Task: estimate the r²SCAN result for BaGaSnH (space group P3m1).
Answer: ε(0) 20.3

Q: What does r²SCAN give for wurtzite-derived zinc silicon nitride (remark: signs depend on the cell's orientation)?
A: The ionic Pockels coefficient r13 is -0.43 pm/V, the ionic Pockels coefficient r42 is -0.15 pm/V, the ionic Pockels coefficient r23 is -0.46 pm/V, the ionic Pockels coefficient r51 is -0.18 pm/V and the ionic Pockels coefficient r33 is 0.42 pm/V.